First-principles data

compound; case; theory; remark; net charge of the most stable defect state at EF − EV = 0 in bixbyite In2O3 [e]
vacant O site with nitrogen introduced, located close to where amorphous Al2O3 meets the (001) face of bixbyite In2O3; located in bixbyite-type In2O3 at a distance of 4.7 Å from interface 1; TASK; "one site in one model; shallow levels aren't counted; the defect moves or rebonds away from this site; includes a wider rearrangement of the stack; a more oxidized form may be more stable"; 4